The 11 O atoms (those within 4 Å of the defect) at interstitial H (charge -1; as H on metal; nearest metals Zn at 1.8 Å, In at 1.9 Å, In at 2.8 Å, Ga at 2.8 Å and In at 3.1 Å) in InGaZnO$_{4}$ in a low-density amorphous state at 5.24 g/cm³ was studied in r2SCAN (remark: not checked against measurements; a learned potential made the glass; usually not the lowest form at this charge; without the cell's charged background, about 0.2 eV higher per unit of positive charge), where its mean initial-state O 1s binding-energy shift (relative to the same atoms without the defect) equals -0.03 eV.